DFT results

DFT-r2SCAN gives an O atom (bonded to 3 In and 1 Zn; 2.94 Å from the defect) at interstitial H (charge +1; as a hydroxyl; nearest metals Ga at 2.3 Å, Zn at 2.5 Å, Zn at 2.5 Å, In at 2.6 Å and Zn at 2.7 Å) in non-crystalline InGaZnO4 (remark: such values missed their lab check; a learned potential made the glass) a quadrupole coupling C_Q of ¹⁷O of 3.30 MHz and a field-gradient asymmetry η of 0.26.